DFT results

| Crystal | Case | Functional | Remark | Result |
|---|---|---|---|---|
| amorphous In-Ga mixed oxide with a molar In-to-Ga ratio of 1:2 | O atom (bonded to 3 In and 1 Ga at 1.93 to 2.35 Å), defect-free, melt-quenched sample 3 | LAK on r2SCAN geometries | such values missed their lab check; a learned potential made the glass; the sign means little, as η is near 1 | quadrupole coupling C_Q of ¹⁷O -1.29 MHz |
| amorphous Ga-Zn mixed oxide with a molar Ga-to-Zn ratio of 1:1 | O atom (bonded to 3 Ga; 3.05 Å from the defect) at an O vacancy holding one H (charge +1; as H on metal; the missing O was bonded to 3 Ga; nearest metals Ga at 1.9 Å, Ga at 2.4 Å, Ga at 2.8 Å, Zn at 2.9 Å and Zn at 3.4 Å) | r²SCAN | such values missed their lab check; a learned potential made the glass | quadrupole coupling C_Q of ¹⁷O 5.16 MHz; field-gradient asymmetry η 0.55 |
| amorphous In-Ga-Zn oxide (In:Ga:Zn = 3:2:1) | O atom (bonded to 1 In and 2 Zn; 2.92 Å from the defect) at an O vacancy holding one H (charge -1; as H on metal; the missing O was bonded to 1 In, 1 Ga and 2 Zn; nearest metals Ga at 1.8 Å, Zn at 1.8 Å, In at 2.4 Å, Zn at 2.4 Å and Ga at 2.6 Å) | r²SCAN | such values missed their lab check; a learned potential made the glass; it may ionize in a larger cell; metals trap two of the electrons, and in HSE06 such forms are almost never as stable as charge +1 | quadrupole coupling C_Q of ¹⁷O 5.57 MHz; field-gradient asymmetry η 0.05 |
| amorphous In-Ga oxide (In:Ga = 1:5) | O atom (bonded to 3 Ga; 3.28 Å from the defect) at an O vacancy holding one H (charge -1; as H on metal; the missing O was bonded to 3 Ga; nearest metals Ga at 1.8 Å, Ga at 1.8 Å, Ga at 2.6 Å, Ga at 3.4 Å and Ga at 3.5 Å) | r²SCAN | such values missed their lab check; a learned potential made the glass; metals trap two of the electrons, and in HSE06 such forms are almost never as stable as charge +1; includes a lasting rearrangement of the glass | quadrupole coupling C_Q of ¹⁷O 4.73 MHz; field-gradient asymmetry η 0.69 |
| amorphous In-Ga-Zn-O (In:Ga:Zn = 1:4:1) | O atom (bonded to 1 In, 1 Ga and 1 Zn; 2.52 Å from the defect) at an O vacancy (charge +2; the missing O was bonded to 2 In and 1 Ga; nearest metals In at 2.3 Å, Ga at 2.7 Å, In at 2.8 Å, Ga at 3.1 Å and Ga at 3.3 Å) | HSE06 on r2SCAN geometries | such values missed their lab check; a learned potential made the glass; the sign means little, as η is near 1 | quadrupole coupling C_Q of ¹⁷O 4.65 MHz |
| amorphous In-Zn mixed oxide with a molar In-to-Zn ratio of 1:3 | O atom (bonded to 3 Zn; to 4 Zn without the defect; 3.51 Å from the defect) at interstitial H (charge +1; as a hydroxyl; nearest metals Zn at 2.3 Å, Zn at 2.4 Å, In at 2.7 Å, Zn at 2.9 Å and Zn at 3.2 Å) | r²SCAN | such values missed their lab check; a learned potential made the glass; includes a lasting rearrangement of the glass | quadrupole coupling C_Q of ¹⁷O 4.07 MHz; field-gradient asymmetry η 0.59 |
| amorphous In-Zn oxide (In:Zn = 2:1) | O atom (bonded to 1 In and 3 Zn; 3.42 Å from the defect) at an O vacancy holding one H (charge +1; as H on metal; the missing O was bonded to 3 In; nearest metals In at 1.7 Å, In at 2.0 Å, In at 3.3 Å, Zn at 3.5 Å and In at 3.6 Å) | r²SCAN | such values missed their lab check; a learned potential made the glass; includes a lasting rearrangement of the glass | quadrupole coupling C_Q of ¹⁷O -2.63 MHz; field-gradient asymmetry η 0.49 |
| amorphous In-Ga-Zn-O (In:Ga:Zn = 2:3:1) | O atom (bonded to 2 In and 1 Ga; 3.83 Å from the defect) at interstitial H (charge +1; as a hydroxyl; nearest metals Ga at 2.4 Å, Ga at 2.5 Å, Ga at 3.2 Å, Ga at 3.2 Å and In at 3.5 Å) | r²SCAN | such values missed their lab check; a learned potential made the glass; includes a lasting rearrangement of the glass | quadrupole coupling C_Q of ¹⁷O 4.61 MHz; field-gradient asymmetry η 0.58 |
| amorphous In-Ga mixed oxide with a molar In-to-Ga ratio of 3:1 | O atom (bonded to 2 In and 1 Ga; to 3 In and 1 Ga without the defect; 3.36 Å from the defect) at interstitial H (charge +1; as a hydroxyl; nearest metals In at 2.7 Å, In at 2.7 Å, In at 2.8 Å, In at 2.9 Å and In at 3.0 Å) | HSE06 on r2SCAN geometries | such values missed their lab check; a learned potential made the glass; includes a lasting rearrangement of the glass | quadrupole coupling C_Q of ¹⁷O 3.88 MHz |
| amorphous In-Ga oxide (In:Ga = 2:1) | O atom (bonded to 3 In and 1 Ga; 3.84 Å from the defect) at an O vacancy holding two H (charge 0; as two H on metals; the missing O was bonded to 2 In and 2 Ga; nearest metals In at 1.9 Å, Ga at 2.1 Å, In at 2.1 Å, Ga at 2.9 Å and Ga at 3.4 Å) | r²SCAN | such values missed their lab check; a learned potential made the glass; includes a lasting rearrangement of the glass | quadrupole coupling C_Q of ¹⁷O -2.55 MHz; field-gradient asymmetry η 0.51 |